{"formula": "ZnSiO3 (zinc metasilicate)", "sg": "R-3c, rhombohedral", "xc": "HSE06@PBE", "theoretical band gap [eV]": 4.58}